First-principles data

GaInMgTe4 in I-4 was studied in r²SCAN+rVV10 and r²SCAN, where its highest electromechanical coupling k² in the thickness-shear mode equals 0.6 %, its maximum clamped-film piezoelectric constant e_31,f equals 0.12 C m⁻² and its highest piezoelectric harvester figure of merit equals 0.15 GPa. PtO2 in P63mc was studied in r²SCAN+rVV10 and r²SCAN, where its highest electromechanical coupling k² in the thickness-shear mode equals 0.5 %, its maximum clamped-film piezoelectric constant e_31,f equals 0.13 C m⁻² and its highest piezoelectric harvester figure of merit equals 0.24 GPa. Within r2SCAN meta-GGA, GaAgSiS4 in I-4 is found to have a highest electromechanical coupling k² in the thickness-shear mode of 2.7 %, a maximum clamped-film piezoelectric constant e_31,f of 0.29 C m⁻² and a highest piezoelectric harvester figure of merit of 1.1 GPa. BaMg3C4O12 in R32 was studied in r2SCAN meta-GGA, where its highest electromechanical coupling k² in the thickness-shear mode equals 4.2 %, its maximum clamped-film piezoelectric constant e_31,f equals 0.62 C m⁻² and its highest piezoelectric harvester figure of merit equals 5.4 GPa. Within r2SCAN meta-GGA, Ca2AlTiSi2O9F in P1 is found to have a highest electromechanical coupling k² in the thickness-shear mode of 0.3 %, a maximum clamped-film piezoelectric constant e_31,f of 0.23 C m⁻² and a highest piezoelectric harvester figure of merit of 0.4 GPa. Within r²SCAN and HSE06, PdAgBaF6 in P1 is found to have a highest electromechanical coupling k² in the thickness-shear mode of 2.5 %, a maximum clamped-film piezoelectric constant e_31,f of 0.42 C m⁻² and a highest piezoelectric harvester figure of merit of 1.7 GPa. SrCu2B2O6 in I-42m was studied in r²SCAN and HSE06, where its highest electromechanical coupling k² in the thickness-shear mode equals 0.1 %, its maximum clamped-film piezoelectric constant e_31,f equals 0.04 C m⁻² and its highest piezoelectric harvester figure of merit equals 0 GPa. AuYSe2 in Pmn2_1 was studied in r²SCAN+rVV10 and r²SCAN, where its highest electromechanical coupling k² in the thickness-shear mode equals 18.0 %, its maximum clamped-film piezoelectric constant e_31,f equals 1.26 C m⁻² and its highest piezoelectric harvester figure of merit equals 7.9 GPa. BeHgS2 in Pmn2_1 was studied in r2SCAN meta-GGA, where its highest electromechanical coupling k² in the thickness-shear mode equals 4.6 %, its maximum clamped-film piezoelectric constant e_31,f equals 0.49 C m⁻² and its highest piezoelectric harvester figure of merit equals 2.2 GPa. KBePO4 in Pna21 was studied in r2SCAN meta-GGA, where its highest electromechanical coupling k² in the thickness-shear mode equals 2.6 %, its maximum clamped-film piezoelectric constant e_31,f equals 0.33 C m⁻² and its highest piezoelectric harvester figure of merit equals 2.0 GPa. Within r²SCAN+U, W3Ca2O8 in Cm is found to have a highest electromechanical coupling k² in the thickness-shear mode of 6.1 %, a maximum clamped-film piezoelectric constant e_31,f of 0.79 C m⁻² and a highest piezoelectric harvester figure of merit of 6.0 GPa. Within r2SCAN meta-GGA, YNbPt2Sn2 in Pmn21 is found to have a highest electromechanical coupling k² in the thickness-shear mode of 0.2 %, a maximum clamped-film piezoelectric constant e_31,f of 0.13 C m⁻² and a highest piezoelectric harvester figure of merit of 0.09 GPa. MoCu2Te4 in I-42m was studied in r²SCAN+rVV10 and r²SCAN, where its highest electromechanical coupling k² in the thickness-shear mode equals 0.5 %, its maximum clamped-film piezoelectric constant e_31,f equals 0.09 C m⁻² and its highest piezoelectric harvester figure of merit equals 0.08 GPa. Within r2SCAN meta-GGA, Sn2Ca3Sr in Pmc2_1 is found to have a highest electromechanical coupling k² in the thickness-shear mode of 0.5 %, a maximum clamped-film piezoelectric constant e_31,f of 0.22 C m⁻² and a highest piezoelectric harvester figure of merit of 0.21 GPa. Zn4MgSe5 in P3m1 was studied in r2SCAN meta-GGA, where its highest electromechanical coupling k² in the thickness-shear mode equals 0.5 %, its maximum clamped-film piezoelectric constant e_31,f equals 0.14 C m⁻² and its highest piezoelectric harvester figure of merit equals 0.3 GPa. Within r2SCAN meta-GGA, SnBeAsP in I2_12_12_1 is found to have a highest electromechanical coupling k² in the thickness-shear mode of 0.1 %, a maximum clamped-film piezoelectric constant e_31,f of 0.07 C m⁻² and a highest piezoelectric harvester figure of merit of 0 GPa. VTiO4 in Cm was studied in r²SCAN+U and HSE06, where its highest electromechanical coupling k² in the thickness-shear mode equals 4.8 %, its maximum clamped-film piezoelectric constant e_31,f equals 0.89 C m⁻² and its highest piezoelectric harvester figure of merit equals 3.5 GPa. Within r²SCAN+rVV10 and r²SCAN, In2S3 in P6_1 is found to have a highest electromechanical coupling k² in the thickness-shear mode of 1.4 %, a maximum clamped-film piezoelectric constant e_31,f of 0.18 C m⁻² and a highest piezoelectric harvester figure of merit of 0.36 GPa. half-Heusler SnNiZr was studied in r2SCAN meta-GGA, where its highest electromechanical coupling k² in the thickness-shear mode equals 0.0 %, its maximum clamped-film piezoelectric constant e_31,f equals 0.10 C m⁻² and its highest piezoelectric harvester figure of merit equals 0.05 GPa. Within r²SCAN+rVV10 and r²SCAN, BiMgSr2Sb in Cmc2_1 is found to have a highest electromechanical coupling k² in the thickness-shear mode of 8.5 %, a maximum clamped-film piezoelectric constant e_31,f of 0.68 C m⁻² and a highest piezoelectric harvester figure of merit of 3.3 GPa. AgLi2Sb in F-43m was studied in r2SCAN meta-GGA, where its highest electromechanical coupling k² in the thickness-shear mode equals 0.0 %, its maximum clamped-film piezoelectric constant e_31,f equals 0.04 C m⁻² and its highest piezoelectric harvester figure of merit equals 0.01 GPa. Within r²SCAN+rVV10 and r²SCAN, Mg2TeSe in R3m is found to have a highest electromechanical coupling k² in the thickness-shear mode of 2.5 %, a maximum clamped-film piezoelectric constant e_31,f of 0.19 C m⁻² and a highest piezoelectric harvester figure of merit of 0.6 GPa. Within r²SCAN+rVV10 and r²SCAN, Ag2MgSiTe4 in I-42m is found to have a highest electromechanical coupling k² in the thickness-shear mode of 0.8 %, a maximum clamped-film piezoelectric constant e_31,f of 0.15 C m⁻² and a highest piezoelectric harvester figure of merit of 0.2 GPa. Within r2SCAN meta-GGA, CdAg2GeS4 in Pna2_1 is found to have a highest electromechanical coupling k² in the thickness-shear mode of 5.3 %, a maximum clamped-film piezoelectric constant e_31,f of 0.47 C m⁻² and a highest piezoelectric harvester figure of merit of 2.6 GPa.